TaZr<sub>3</sub>N<sub>4</sub> (space group Pm-3m)
functional: r2SCAN meta-GGA
volume: 11.7 A^3/atom

Nb<sub>29</sub>Se<sub>6</sub>S<sub>4</sub> (space group C2/m)
functional: r2SCAN meta-GGA
modulus of elasticity in shear: 37 GPa
modulus of elasticity in tension: 96 GPa

Zn<sub>2</sub>Ca<sub>2</sub>KC<sub>6</sub>Cl (space group P3m1)
functional: r²SCAN+rVV10
modulus of elasticity in shear: 43 GPa
modulus of elasticity in tension: 108 GPa

Zn<sub>2</sub>SiO<sub>4</sub> (space group I-42d)
functional: r2SCAN meta-GGA
theoretical density: 4.67 g/cm3
decomposition energy (negative if stable): 16 meV per atom
energy of cohesion: 4.96 eV/atom
measured: Zn2SiO4 (willemite, R-3): density 3.9 g/cm³

B2 AlCo
functional: r2SCAN meta-GGA
mean specific surface energy of the Wulff polyhedron: 2.45 J/m2
equilibrium crystal shape (ECS) flatness: 1
crystal elongation from the Wulff construction: 1
sphericity of the Wulff shape: 0.94
formation energy E<sub>f</sub> of 5 nm NPs: -0.315 eV/atom

Zr<sub>2</sub>N<sub>2</sub>Se (space group I4/mmm)
functional: HSE06 hybrid DFT
net magnetization: 0.00 μ_B/atom

potarite (HgPd) (space group P4/mmm), (101) face, sites: 1
functional: RPA, on RPBE's structures
OH adsorption energy (RPA): 1.03 eV

Mg3ZnS4 (space group P-43m), (210) surface
functional: r2SCAN meta-GGA
E<sub>surf</sub>: 0.87 J/m2

HgMgSi<sub>2</sub>P<sub>4</sub> (space group I-4)
functional: DD-r²SCANH with spin-orbit coupling
computed bandgap: 2.27 eV

MnScB<sub>2</sub> (space group Pnma)
functional: r2SCAN meta-GGA
maximum on-site magnetic moment: 2.24 Bohr magnetons
net magnetization: 0.00 T
abs(P(E<sub>F</sub>)): 0.00 %
energy change from FM to the most stable non-FM ordering: -32 meV per magnetic atom

beta-Ca2SiO4 (space group P21/c)
functional: HSE06 hybrid DFT
computed bandgap: 6.65 eV

Sr2MgTeO6 (space group I4/m)
functional: r2SCAN meta-GGA
volume: 12.4 A^3/atom